{"formula": "cubic LaPdBi intermetallic", "sg": "F4̄3m", "xc": "r2SCAN meta-GGA", "incompressibility [GPa]": 76}
{"formula": "tetragonal hafnium tantalum tungsten carbide HfTaW₂C", "sg": "P4/mmm", "xc": "DFT (PBEsol)", "incompressibility [GPa]": 259}